Computed values

Within vdW-DF2, Sn2PtS3Se3 in Cm (at 1 GPa) is found to have an atomic volume of 25.1 Å³/atom.